r2SCAN predicts that Mn at the symmetric [12̄10] tilt grain boundary with (101̄2) boundary plane in hcp Ru (substituting on the most open Ru site, one solute atom per 0.69 nm²) (remark: this method missed its lab check) has an energy of the segregated solute minus that of the solute on a substitutional site in bulk Ru of -0.16 eV.